Calculated properties

r²SCAN+rVV10 run on VHfSe4 [#12] finished: formation energy = -1.1 eV atom⁻¹
r²SCAN run on eta-Al2NiTi3N finished: bare plasma frequency ωpl = 1.62 eV, RMS Fermi velocity = 2.16 ×10⁵ m/s, ρ0λ product = 41.5 ×10⁻¹⁶ Ω m²
r²SCAN run on Sn5In2Mg [#44] finished: theoretical density = 6.70 g/cc
r²SCAN run on FeGeAsO [#26] finished: O quadrupolar coupling magnitude = 3.80 MHz, highest zero-field quadrupole resonance frequency of the O nuclei = 1.13 MHz
r²SCAN+rVV10 run on Rh2KSe4 [#10] finished: Vzz at the K nucleus = -1.91 ×10²¹ V/m², EFG asymmetry (K) = 0.53, K quadrupolar coupling magnitude = 2.79 MHz, highest zero-field quadrupole resonance frequency of the K nuclei = 1.46 MHz
r²SCAN run on PbBaP2O7 [#62] finished: E above hull = 0.0 meV atom⁻¹, cohesive energy = 5.45 eV atom⁻¹, theoretical density = 4.98 g/cc, formation energy with SOC = -2.549 eV atom⁻¹
r²SCAN run on bowieite (Rh2S3) finished: Vzz at the Rh nucleus = 2.05 ×10²¹ V/m², EFG asymmetry (Rh) = 0.83
r²SCAN run on Al12Ta [#204] finished: σ_abs/V for a small spherical nanoparticle in water at λ = 400–700 nm = 7.2 μm²/μm³, σ_abs/V for a small spherical nanoparticle in water at λ = 700–1350 nm = 2.3 μm²/μm³
r²SCAN run on InMnY4 [#12] finished: In quadrupolar coupling magnitude = 53.2 MHz, highest zero-field quadrupole resonance frequency of the In nuclei = 8.47 MHz
r²SCAN run on Au2RuMg8 [#71] finished: modulus of rigidity = 33.1 GPa, Young's modulus E = 85.6 GPa, negative ratio of transverse to axial strain = 0.29, theoretical density = 5.57 g/cc, bulk modulus of elasticity = 68.0 GPa, universal anisotropy index A^U = 1.6
r²SCAN run on TiIrAuZn [P4mm] finished: Vzz at the Ti nucleus = 0.94 ×10²¹ V/m², EFG asymmetry (Ti) = 0.00, Ti quadrupolar coupling magnitude = 5.60 MHz, highest zero-field quadrupole resonance frequency of the Ti nuclei = 1.20 MHz, Vzz at the Zn nucleus = 0.48 ×10²¹ V/m², EFG asymmetry (Zn) = 0.00
r²SCAN+U run on GdMnGe2O7 [Cmme] finished: modulus of rigidity = 72.0 GPa, Young's modulus E = 186 GPa, negative ratio of transverse to axial strain = 0.29, theoretical density = 6.17 g/cc, bulk modulus of elasticity = 147 GPa, universal anisotropy index A^U = 0.25
r²SCAN run on Mn2CrSe3S [Cm] finished: 3d-projected local density of states at the Fermi level per eV per manganese atom = 0.28, 3d-projected local density of states at the Fermi level per eV per chromium atom = 0.088, 4p-projected local density of states at the Fermi level per eV per selenium atom = 0.27, 3p-projected local density of states at the Fermi level per eV per sulfur atom = 0.21
r²SCAN run on AgAu2Zn5 [I4/mmm] finished: imaginary part of the interband dielectric function at 3 eV = 12, imaginary part of the interband dielectric function at 5 eV = 3.1
r²SCAN run on GaCdCuS3 [#8] finished: copper 3d occupation number per atom = 9.8, occupied Cu 3d band center relative to the valence band maximum = -1.72 eV, cadmium 4d occupation number per atom = 10, occupied Cd 4d band center relative to the valence band maximum = -9.07 eV, gallium 4s occupation number per atom = 1.0, occupied Ga 4s band center relative to the valence band maximum = -8.84 eV
r²SCAN run on Au4CuRb7O2 [#71] finished: rubidium 4p occupation number per atom = 6.0, occupied Rb 4p band center relative to the valence band maximum = -11.91 eV, copper 3d occupation number per atom = 9.5, occupied Cu 3d band center relative to the valence band maximum = -1.74 eV, gold 5d occupation number per atom = 9.9, occupied Au 5d band center relative to the valence band maximum = -3.38 eV